[r2SCAN meta-GGA] vanadium disilicide (P6_222), free-standing [2-1-10] nanowire (d = 0.65 nm), 12 atoms per unit cell, composition V4Si8 (remark: partly reconstructed from the ideal cut; magnetic here, unlike the bulk, perhaps spuriously; functionals differ widely on its moments): largest local magnetic moment on any atom = 1.56 Bohr magnetons, lowest site magnetic moment (largest moment taken as positive) = -1.14 Bohr magnetons, signed sum of atomic magnetic moments in the 12-atom cell = 0.77 Bohr magnetons
[RPBE on rescaled r²SCAN geometries] molybdenum disilicide (I4/mmm), free-standing [110] nanowire (d = 1.26 nm), 42 atoms per unit cell, composition Mo14Si28 (remark: functionals differ widely on its moments; its moments gain little, and may vanish with more k-points): largest local magnetic moment on any atom = 0.60 Bohr magnetons, lowest site magnetic moment (largest moment taken as positive) = -0.02 Bohr magnetons, signed sum of atomic magnetic moments in the 42-atom cell = 1.52 Bohr magnetons
[RPBE on rescaled r²SCAN geometries] NiSi (Pnma), free-standing 0.8 nm diameter [010] nanowire, 14 atoms per repeat, as Ni7Si7 (remark: partly reconstructed from the ideal cut; functionals differ widely on its moments; its moments gain little, and may vanish with more k-points): largest local magnetic moment on any atom = 0.00 Bohr magnetons
[r2SCAN meta-GGA] Rh (Fm-3m), cleavage through a sheet of interstitial N in the (111) plane, 4.0 N per nm² or 1 per 4 primitive cells of the plane, neutral cell, cut between atomic planes 2.19 Å apart: largest magnetic moment on any atom after rigid separation by 0.9 Å = 0.30 Bohr magnetons, largest magnetic moment on any atom after rigid separation by 1.4 Å = 0.47 Bohr magnetons, largest magnetic moment on any atom after rigid separation by 2.2 Å = 0.52 Bohr magnetons, maximum local magnetic moment at large rigid separation = 0.57 Bohr magnetons
[r2SCAN meta-GGA] silicon (Fd-3m), (111) cleavage through a layer of interstitial F, fluorine sheet concentration 1.95/nm², equivalent to 1 in every 4 primitive planar cells, neutral supercell, split at an interlayer distance of 2.36 Å: largest magnetic moment on any atom after rigid separation by 0.65 Å = 0.16 Bohr magnetons, largest magnetic moment on any atom after rigid separation by 0.9 Å = 0.19 Bohr magnetons, largest magnetic moment on any atom after rigid separation by 1.4 Å = 0.18 Bohr magnetons, largest magnetic moment on any atom after rigid separation by 2.2 Å = 0.24 Bohr magnetons, maximum local magnetic moment at large rigid separation = 0.26 Bohr magnetons
[r2SCAN meta-GGA] niobium (Im-3m), free-standing [100] nanowire (d = 1.06 nm), 16 atoms per unit cell (remark: magnetic here, unlike the bulk, perhaps spuriously; another spin state competes): largest local magnetic moment on any atom = 0.09 Bohr magnetons, lowest site magnetic moment (largest moment taken as positive) = -0.04 Bohr magnetons, signed sum of atomic magnetic moments in the 16-atom cell = 0.56 Bohr magnetons
[r2SCAN meta-GGA] RuAl (Pm-3m), free-standing 1.05 nm thick (110) film, 5 atomic layers (remark: magnetic here, unlike the bulk, perhaps spuriously; functionals differ widely on its moments): largest local magnetic moment on any atom = 0.46 Bohr magnetons, lowest site magnetic moment (largest moment taken as positive) = -0.01 Bohr magnetons, signed sum of atomic magnetic moments in the 10-atom cell = 1.17 Bohr magnetons
[RPBE on rescaled r²SCAN geometries] dinickel silicide (Pnma), free-standing (010) nanofilm (thickness 0.18 nm), 1 ML thick: largest local magnetic moment on any atom = 0.53 Bohr magnetons, lowest site magnetic moment (largest moment taken as positive) = -0.01 Bohr magnetons, signed sum of atomic magnetic moments in the 6-atom cell = 1.10 Bohr magnetons
[PBEsol on rescaled r²SCAN geometries] iridium monosilicide (Pnma), free-standing [001] nanowire (d = 0.42 nm), 6 atoms per unit cell, composition Ir3Si3 (remark: partly reconstructed from the ideal cut): largest local magnetic moment on any atom = 0.32 Bohr magnetons, lowest site magnetic moment (largest moment taken as positive) = 0.01 Bohr magnetons, signed sum of atomic magnetic moments in the 6-atom cell = 0.70 Bohr magnetons
[RPBE on rescaled r²SCAN geometries] Ru2Si (Pnma), free-standing [001] nanowire (d = 0.45 nm), 9 atoms per unit cell, composition Ru6Si3 (remark: partly reconstructed from the ideal cut): largest local magnetic moment on any atom = 0.83 Bohr magnetons, lowest site magnetic moment (largest moment taken as positive) = -0.38 Bohr magnetons, signed sum of atomic magnetic moments in the 9-atom cell = 0.73 Bohr magnetons
[r2SCAN meta-GGA] WC (P-6m2), free-standing 0.87 nm diameter [0001] nanowire, 16 atoms per repeat, as W8C8 (remark: magnetic here, unlike the bulk, perhaps spuriously): largest local magnetic moment on any atom = 0.24 Bohr magnetons, lowest site magnetic moment (largest moment taken as positive) = -0.21 Bohr magnetons, signed sum of atomic magnetic moments in the 16-atom cell = 0.11 Bohr magnetons
[RPBE on rescaled r²SCAN geometries] ruthenium (P6_3/mmc), free-standing (11-20) nanofilm (thickness 1.22 nm), 9 ML thick (remark: functionals differ widely on its moments): largest local magnetic moment on any atom = 0.44 Bohr magnetons, lowest site magnetic moment (largest moment taken as positive) = -0.01 Bohr magnetons, signed sum of atomic magnetic moments in the 18-atom cell = 1.66 Bohr magnetons
[r2SCAN meta-GGA] molybdenum (Im-3m), cleavage along the (310) plane, cut across the 1.00 Å interlayer gap (remark: r2SCAN probably overstates the clean faces' magnetism): largest magnetic moment on any atom after rigid separation by 2.6 Å = 0.48 Bohr magnetons, largest magnetic moment on any atom after rigid separation by 3.6 Å = 0.61 Bohr magnetons, maximum local magnetic moment at large rigid separation = 0.58 Bohr magnetons
[r2SCAN meta-GGA] titanium monosilicide (Pnma), free-standing (010) nanofilm (thickness 0.18 nm), 1 ML thick (remark: partly reconstructed from the ideal cut; magnetic here, unlike the bulk, perhaps spuriously; functionals differ widely on its moments): largest local magnetic moment on any atom = 0.81 Bohr magnetons, lowest site magnetic moment (largest moment taken as positive) = -0.81 Bohr magnetons, signed sum of atomic magnetic moments in the 4-atom cell = 0.00 Bohr magnetons
[r2SCAN meta-GGA] TiSi2 (Fddd), free-standing 0.44 nm diameter [010] nanowire, with a the shortest axis and c the longest, 9 atoms per repeat, as Ti3Si6 (remark: partly reconstructed from the ideal cut; magnetic here, unlike the bulk, perhaps spuriously): largest local magnetic moment on any atom = 0.57 Bohr magnetons, lowest site magnetic moment (largest moment taken as positive) = -0.56 Bohr magnetons, signed sum of atomic magnetic moments in the 9-atom cell = 0.01 Bohr magnetons
[DFT (PBEsol)] Co (Fm-3m), free-standing 0.8 nm thick (111) film, 4 atomic layers (remark: a lower magnetic state may have been missed): largest local magnetic moment on any atom = 1.70 Bohr magnetons, lowest site magnetic moment (largest moment taken as positive) = 1.63 Bohr magnetons, signed sum of atomic magnetic moments in the 4-atom cell = 6.66 Bohr magnetons
[RPBE on rescaled r²SCAN geometries] Os (P63/mmc), free-standing 0.64 nm diameter [0001] nanowire, 10 atoms per repeat (remark: functionals differ widely on its moments): largest local magnetic moment on any atom = 0.30 Bohr magnetons, lowest site magnetic moment (largest moment taken as positive) = -0.30 Bohr magnetons, signed sum of atomic magnetic moments in the 10-atom cell = 0.00 Bohr magnetons
[RPBE on rescaled r²SCAN geometries] trimolybdenum silicide (Pm-3n), free-standing (100) nanofilm (thickness 0.43 nm), 3-layer slab, Mo/Si-terminated on both sides: largest local magnetic moment on any atom = 0.20 Bohr magnetons, lowest site magnetic moment (largest moment taken as positive) = -0.04 Bohr magnetons, signed sum of atomic magnetic moments in the 7-atom cell = 0.74 Bohr magnetons
[r2SCAN meta-GGA] titanium nitride (Fm-3m), free-standing [111] nanowire (d = 0.48 nm), 14 atoms per unit cell, composition Ti7N7 (remark: magnetic here, unlike the bulk, perhaps spuriously; another spin state competes): largest local magnetic moment on any atom = 0.23 Bohr magnetons, lowest site magnetic moment (largest moment taken as positive) = -0.12 Bohr magnetons, signed sum of atomic magnetic moments in the 14-atom cell = 0.33 Bohr magnetons
[PBEsol on rescaled r²SCAN geometries] Al3Ti (I4/mmm), free-standing 0.79 nm diameter [100] nanowire, D022 structure, 12 atoms per repeat, as Al9Ti3: largest local magnetic moment on any atom = 1.23 Bohr magnetons, lowest site magnetic moment (largest moment taken as positive) = -0.01 Bohr magnetons, signed sum of atomic magnetic moments in the 12-atom cell = 2.33 Bohr magnetons
[PBEsol on rescaled r²SCAN geometries] tungsten (Im-3m), free-standing (100) nanofilm (thickness 1.11 nm), 7 ML thick (remark: the relaxation wasn't fully converged; functionals differ widely on its moments): largest local magnetic moment on any atom = 0.00 Bohr magnetons
[r2SCAN meta-GGA] AlMo3 (Pm-3n), free-standing (100) nanofilm (thickness 0.19 nm), 1 atomic layer, both faces Al/Mo-terminated (remark: magnetic here, unlike the bulk, perhaps spuriously; functionals differ widely on its moments): largest local magnetic moment on any atom = 1.69 Bohr magnetons, lowest site magnetic moment (largest moment taken as positive) = -1.69 Bohr magnetons, signed sum of atomic magnetic moments in the 3-atom cell = 0.00 Bohr magnetons
[r2SCAN meta-GGA] tungsten disilicide (I4/mmm), free-standing (110) nanofilm (thickness 0.68 nm), thickness: 3 atomic layers, adsorbate: Cl (ordered, top side only), coverage: 5.6 atoms/nm² (remark: magnetic here, unlike the bulk, perhaps spuriously): largest local magnetic moment on any atom = 0.35 Bohr magnetons, lowest site magnetic moment (largest moment taken as positive) = 0.00 Bohr magnetons, signed sum of atomic magnetic moments in the 10-atom cell = 0.58 Bohr magnetons
[PBEsol on rescaled r²SCAN geometries] TiAl (P4/mmm), free-standing 0.85 nm diameter [100] nanowire, indices of the four-atom cell, 14 atoms per repeat, as Al7Ti7: largest local magnetic moment on any atom = 1.19 Bohr magnetons, lowest site magnetic moment (largest moment taken as positive) = -0.72 Bohr magnetons, signed sum of atomic magnetic moments in the 14-atom cell = 2.02 Bohr magnetons
[DFT (PBEsol)] iron (Im-3m), cleavage along the (110) plane, cut across the 1.97 Å interlayer gap: largest magnetic moment on any atom after rigid separation by 1.4 Å = 2.44 Bohr magnetons, largest magnetic moment on any atom after rigid separation by 1.9 Å = 2.45 Bohr magnetons, largest magnetic moment on any atom after rigid separation by 2.6 Å = 2.45 Bohr magnetons, largest magnetic moment on any atom after rigid separation by 3.6 Å = 2.44 Bohr magnetons, maximum local magnetic moment at large rigid separation = 2.43 Bohr magnetons
[RPBE on rescaled r²SCAN geometries] NbP (I41md), free-standing 0.93 nm diameter [110] nanowire, 20 atoms per repeat, as Nb10P10 (remark: partly reconstructed from the ideal cut; functionals differ widely on its moments): largest local magnetic moment on any atom = 0.00 Bohr magnetons
[r2SCAN meta-GGA] rhodium aluminide (Pm-3m), free-standing (100) nanofilm (thickness 0.74 nm), 5 atomic planes, top and bottom surfaces terminated by aluminum (remark: magnetic here, unlike the bulk, perhaps spuriously; functionals differ widely on its moments): largest local magnetic moment on any atom = 0.11 Bohr magnetons, lowest site magnetic moment (largest moment taken as positive) = -0.11 Bohr magnetons, signed sum of atomic magnetic moments in the 5-atom cell = 0.00 Bohr magnetons
[r2SCAN meta-GGA] ZrN (Fm-3m), free-standing 0.66 nm thick (111) film, 5 atomic layers, both faces Zr-terminated (remark: magnetic here, unlike the bulk, perhaps spuriously): largest local magnetic moment on any atom = 0.42 Bohr magnetons, lowest site magnetic moment (largest moment taken as positive) = -0.06 Bohr magnetons, signed sum of atomic magnetic moments in the 5-atom cell = 0.80 Bohr magnetons
[RPBE on rescaled PBEsol geometries] platinum (Fm-3m), free-standing [110] nanowire (d = 0.46 nm), 3 atoms per unit cell (remark: functionals differ widely on its moments; its moments gain little, and may vanish with more k-points): largest local magnetic moment on any atom = 0.33 Bohr magnetons, lowest site magnetic moment (largest moment taken as positive) = 0.18 Bohr magnetons, signed sum of atomic magnetic moments in the 3-atom cell = 0.84 Bohr magnetons
[RPBE on rescaled r²SCAN geometries] NbAs (I41md), free-standing 0.59 nm thick (001) film, 4 atomic layers, unlike faces with the top one Nb-terminated, with 8.3 H atoms/nm² adsorbed in an ordered layer on the top face (remark: functionals differ widely on its moments): largest local magnetic moment on any atom = 0.39 Bohr magnetons, lowest site magnetic moment (largest moment taken as positive) = -0.01 Bohr magnetons, signed sum of atomic magnetic moments in the 5-atom cell = 0.42 Bohr magnetons
[PBEsol on rescaled r²SCAN geometries] cobalt monosilicide (P2_13), free-standing [100] nanowire (d = 0.43 nm), 6 atoms per unit cell, composition Co3Si3 (remark: partly reconstructed from the ideal cut; functionals differ widely on its moments): largest local magnetic moment on any atom = 0.63 Bohr magnetons, lowest site magnetic moment (largest moment taken as positive) = -0.61 Bohr magnetons, signed sum of atomic magnetic moments in the 6-atom cell = 0.28 Bohr magnetons
[r2SCAN meta-GGA] tantalum nitride (P-6m2), free-standing (11-20) nanofilm (thickness 1.17 nm), 8 ML thick (remark: magnetic here, unlike the bulk, perhaps spuriously; functionals differ widely on its moments; another spin state competes): largest local magnetic moment on any atom = 0.46 Bohr magnetons, lowest site magnetic moment (largest moment taken as positive) = 0.00 Bohr magnetons, signed sum of atomic magnetic moments in the 16-atom cell = 1.12 Bohr magnetons